Ta2TiW2C5 (space group R3m, #160) was studied in GGA-PBEsol, where its volume equals 10.5 Å³ per atom.